Calculated properties

GaSb grown at 400 °C (anion share 0.6) with Be at a doping level of 10^18.83 cm⁻³; VASP (PBEsol with hybrid band edges); log10 of the holes per cm³ 18.83; acceptor level 0.0101 eV; log10 of the compensating charge per cm³ 13.19; supersaturation -0.152 eV
Al-doped 4H-SiC (10^20.1 cm⁻³) grown at 2200 °C with an anion share of 1; HSE06 defect energies in mass action; log10 of the holes per cm³ 19.06; log10 of the compensating charge per cm³ 16.98; supersaturation -0.189 eV
SnO grown at 400 °C (anion share 1) with Na at a doping level of 10^17 cm⁻³; our DFT code (r²SCAN); log10 of the holes per cm³ 19.35; log10 of the solubility per cm³ 19.53; supersaturation -0.387 eV
MoSe2 grown at 700 °C (anion share 1) with Nb at a doping level of 10^20.7 cm⁻³; VASP (PBEsol with hybrid band edges); log10 of the holes per cm³ 20.70; acceptor level 0.147 eV; log10 of the solubility per cm³ 20.08; supersaturation 0.426 eV
CdTe doped to 10^17.2 cm⁻³ with phosphorus and grown at 1000 °C in 10^0 bar of hydrogen with the anion chemical potential a fraction 0.25 of the way from the anion-poor to the anion-rich limit; our DFT code (r²SCAN); log10 of the holes per cm³ 17.83; acceptor level 0.0498 eV; supersaturation -1.10 eV
solid solution of 10% Si in Ge grown at 900 °C and containing 10^20.47 Ga dopant atoms per cm³; VASP (PBEsol with hybrid band edges); log10 of the holes per cm³ 20.47; acceptor level 0.0117 eV
GaSb, doped with 10^19.51 cm⁻³ Zn, grown at 400 °C with anion share 0.73 and 10^−1 bar of hydrogen, annealed at 400 °C; our DFT code (r²SCAN); log10 of the holes per cm³ 19.51; acceptor level 0.0106 eV; log10 of the solubility per cm³ 20.63; supersaturation -0.566 eV
ZnTe–MgTe alloy (3% MgTe) doped with Li to 10^18.3 cm⁻³, grown at 800 °C, anion share 0.55 and a hydrogen partial pressure of 10^0 bar, with a post-growth anneal at 450 °C; our DFT code (r²SCAN); log10 of the holes per cm³ 18.24; supersaturation -0.614 eV
GaAs grown at 850 °C (anion share 0.5) with Be at a doping level of 10^18.4 cm⁻³; VASP (PBEsol with hybrid band edges); log10 of the holes per cm³ 18.40; acceptor level 0.0202 eV; log10 of the compensating charge per cm³ 14.86; supersaturation -0.760 eV
Si, doped with 10^20.3 cm⁻³ Ga, grown at 650 °C; VASP (PBEsol); log10 of the holes per cm³ 20.30; log10 of the compensating charge per cm³ 14.27; log10 of the solubility per cm³ 19.23; supersaturation 0.335 eV
silicon-doped BP with a dopant concentration of 10^18.5 cm⁻³, annealed at 600 °C after growth at 1000 °C, an anion share of 0 and a hydrogen partial pressure of 10^−1 bar; VASP (PBEsol); log10 of the holes per cm³ 18.26; log10 of the compensating charge per cm³ 14.49; supersaturation -0.374 eV
aluminum-doped 4H-SiC with a doping concentration of 10^18.3 cm⁻³, annealed at 1200 °C after growth at 1700 °C, an anion share of 1 and a hydrogen pressure of 10^−1 bar; VASP (PBEsol with hybrid band edges) (remark: hydrogen from H2 or its compound with the anion, whichever gives it the lower chemical potential); log10 of the holes per cm³ 16.09; log10 of the compensating charge per cm³ 13.82; supersaturation -0.941 eV
SnSe grown at 500 °C (anion share 1) with Na at a doping level of 10^18.8 cm⁻³; VASP (PBEsol); log10 of the holes per cm³ 20.11; acceptor level 0.00147 eV; log10 of the compensating charge per cm³ 13.49; supersaturation -0.444 eV
WS2 grown at 950 °C (anion share 0.9) with Nb at a doping level of 10^20.68 cm⁻³; HSE06 defect energies in mass action; log10 of the holes per cm³ 20.68; supersaturation 0.0723 eV
WSe2, doped with 10^20.3 cm⁻³ Nb, grown at 950 °C with anion share 0.7; HSE06 defect energies in mass action; log10 of the holes per cm³ 20.30; supersaturation -0.364 eV
MoS2, doped with 10^19.3 cm⁻³ Nb, grown at 700 °C with anion share 0.3; HSE06 defect energies with mass action; log10 of the holes per cm³ 18.19; log10 of the solubility per cm³ 20.13; supersaturation -0.295 eV